## regular Hf atom (as a self-trapping site) near the interface of amorphous HfO2 on amorphous SiO2, distance to interface 1 = 1.7 Å, in a-HfO2, O coordination number 6
DFT-r2SCAN results
remark: one site in one model; one charge is only metastable; the glass itself may hold the carrier; the same calculation in HSE06 missed its lab check
-1/-2 CTL referenced to the VBM of amorphous HfO2: 4.70 eV

## an O vacancy near the interface of amorphous HfO2 on amorphous Al2O3, 4.2 Å into the amorphous Al2O3 from interface 2, at a site bonded to 3 Al
TASK results
remark: one site in one model; a metastable level in HSE06; the same calculation in HSE06 missed its lab check
+1/0 CTL referenced to the VBM of amorphous HfO2: 2.61 eV